Computed values

CaPS3, Se substituting for P in a sheet, 1 in 6; HSE06 hybrid DFT; net spin moment of the cell: 1 μB
WMoSe2Te2 in P-3m1, niobium substitutional on tungsten (NbW), 1 out of 6; mBEEF (remark: doubtful); net spin moment of the cell: 0.267 μB; largest spin moment on one atom: 0.062 μB
GeBi2Te4 in R-3m, tungsten substitutional on bismuth (WBi), 1 out of 8; r2SCAN+rVV10; net spin moment of the cell: 3 μB; largest spin moment on one atom: 2.107 μB
alpha-NiMoO4, tungsten substitutional on molybdenum (WMo) (site 1 of 2), 1 out of 4; LMBJ; net spin moment of the cell: 8 μB; largest spin moment on one atom: 1.825 μB
Al3B3P4As2 in P3m1, neutral boron-site vacancy (VB) (next to 4 P), 48-site supercell; HSE06 hybrid DFT (remark: doubtful); net spin moment of the cell: 0.500 μB; largest spin moment on one atom: 0.053 μB
Sr2H3B5O11 in C2, neutral hydrogen-site vacancy (VH) (2-fold site), 42-site supercell; r2SCAN meta-GGA; net spin moment of the cell: 1 μB; largest spin moment on one atom: 0.680 μB
Mg3Hg2ZnTe6 in P3m1, arsenic substitutional on tellurium (AsTe) (next to 4 Hg), 1 out of 18; DFT (PBEsol) (remark: doubtful: the moment doesn't fit the electron count, so bands are partly filled on this k-mesh); net spin moment of the cell: 0.508 μB; largest spin moment on one atom: 0.047 μB
MgVO3 in Cmcm, indium substitutional on magnesium (In_Mg), 1 out of 6; r2SCAN+rVV10; net spin moment of the cell: 7 μB; largest spin moment on one atom: 0.934 μB
TmAl3B4O12 in R32, neutral boron-site vacancy (VB) (site 1 of 2), 40-site supercell; MVS; net spin moment of the cell: 7 μB; largest spin moment on one atom: 2.729 μB
Cs3CdH5 in I4/mcm, copper substitutional on cadmium (CuCd), 1 out of 4; DFT-LDA (remark: doubtful: the moment doesn't fit the electron count, so bands are partly filled on this k-mesh); net spin moment of the cell: 0.889 μB; largest spin moment on one atom: 0.294 μB
Cd5ZnS5Te in P3m1, thallium substitutional on cadmium (TlCd) (site 3 of 5), 1 out of 20; HSE06 hybrid DFT (remark: doubtful); net spin moment of the cell: 0.500 μB; largest spin moment on one atom: 0.131 μB
chalcopyrite AgAlSe2, cobalt substitutional on aluminum (CoAl), x_Co = 10%; DFT (PBEsol) (remark: doubtful: the moment doesn't fit the electron count, so bands are partly filled on this k-mesh); net spin moment of the cell: 3.551 μB; largest spin moment on one atom: 2.168 μB
MgHf2O5 in Cmc21, neutral hydrogen at an interstitial site (H_i), 32-site supercell; r2SCAN+rVV10; net spin moment of the cell: 1 μB; largest spin moment on one atom: 0.100 μB
perovskite RbCaH3, yttrium substitutional on calcium (YCa), x_Y = 12.5%; DFT-LDA (remark: doubtful); net spin moment of the cell: 0.323 μB; largest spin moment on one atom: 0.150 μB
FeCuBi2O6 in R3, neutral copper-site vacancy (VCu), 40-site supercell; DFT (PBEsol) (remark: not the ground state); net spin moment of the cell: 11 μB; largest spin moment on one atom: 2.210 μB
MgZrNb2O8 in P2, neutral O vacancy (site 3 of 4), 48-atom cell; vdW-DF-C09; net spin moment of the cell: 0.000 μB; largest spin moment on one atom: 0.591 μB
TaTe4 in C2/c, cobalt substitutional on tantalum (CoTa), 1 out of 6; TM (remark: doubtful: the moment doesn't fit the electron count, so bands are partly filled on this k-mesh); net spin moment of the cell: 2.981 μB; largest spin moment on one atom: 1.909 μB
AmCl3 in P63/m, neutral americium-site vacancy (VAm), 24-site supercell; DFT (PBEsol); net spin moment of the cell: 27 μB; largest spin moment on one atom: 5.489 μB
In4GaAlN6 in P3, neutral indium-site vacancy (VIn) (site 1 of 2), 36-site supercell; DFT (PBEsol); net spin moment of the cell: 3 μB; largest spin moment on one atom: 0.541 μB
MnFe2Rh9 in P4/mmm, neutral rhodium-site vacancy (VRh) (site 1 of 4), 48-site supercell; GAM (remark: not the ground state; doubtful); net spin moment of the cell: 50.27 μB
VPdTe4, iron substitutional on vanadium (Fe_V) in a sheet, 1 out of 6; r2SCAN meta-GGA (remark: doubtful); net spin moment of the cell: 7.56 μB
TiSi3C4 in P3m1, vanadium substitutional on titanium (site 1 of 2), x_V = 25%; LDA+SOC (remark: doubtful); net spin moment of the cell: 0.016 μB; largest spin moment on one atom: 0.009 μB
SrAl2O4 in Ama2, N substituting for O (site 1 of 3), 12.5% N; mBEEF; net spin moment of the cell: 1 μB; largest spin moment on one atom: 0.559 μB
BaMgB2O5 in C2, rubidium substitutional on barium (RbBa), 1 out of 6; optB86b-vdW (remark: doubtful: the moment doesn't fit the electron count, so bands are partly filled on this k-mesh); net spin moment of the cell: 0.872 μB; largest spin moment on one atom: 0.074 μB
4H-Ag in P63/mmc, Fe substituting for Ag (site 1 of 2), 1 in 36; DFT (PBEsol) (remark: doubtful); net spin moment of the cell: 2.432 μB
trirutile Ta2VO6, lutetium substitutional on tantalum (Lu_Ta), 1 out of 8; r2SCAN+D3(BJ) (remark: not the ground state); net spin moment of the cell: 10 μB; largest spin moment on one atom: 1.995 μB
Ga5Al3Se4S4 in P3m1, antimony substitutional on sulfur (SbS) (site 1 of 4), 1 out of 12; r2SCAN+D3(BJ) (remark: doubtful); net spin moment of the cell: 0.125 μB; largest spin moment on one atom: 0.030 μB
MgCr3VS8 in R3m, tin substitutional on chromium (Sn_Cr), 1 out of 6; DFT (PBEsol) (remark: doubtful: the moment doesn't fit the electron count, so bands are partly filled on this k-mesh); net spin moment of the cell: 15.78 μB; largest spin moment on one atom: 2.705 μB
Na5H4F in R-3m, neutral sodium self-interstitial (Na_i), 30-site supercell; r2SCAN meta-GGA (remark: doubtful); net spin moment of the cell: 0.125 μB; largest spin moment on one atom: 0.007 μB
Cu2B2S3Se in C2, phosphorus substitutional on sulfur (PS) (site 2 of 2), 1 out of 12; DFT (PBEsol) (remark: doubtful: the moment doesn't fit the electron count, so bands are partly filled on this k-mesh); net spin moment of the cell: 0.889 μB; largest spin moment on one atom: 0.125 μB
InGa3Al3P7 in R3m, neutral gallium-site vacancy (VGa) (site 2 of 3), 42-site supercell; r2SCAN+rVV10 (remark: doubtful); net spin moment of the cell: 1 μB
Ag2CdSiS4 in Pmn21, chromium substitutional on cadmium (CrCd), 1 out of 4; DFT (PBEsol); net spin moment of the cell: 4 μB; largest spin moment on one atom: 3.255 μB